| Formula | Theory | Barrier height for holes going from SnO2 to Ba2ZrO4 [eV] | Barrier height for electrons going from Ba2ZrO4 to SnO2 [eV] |
|---|---|---|---|
| tetragonal Ba2ZrO4(001) with a tetragonal SnO2(100) overlayer, lattice match 2 | r2SCAN+rVV10 with HSE06 band edges | -2.82 | -4.58 |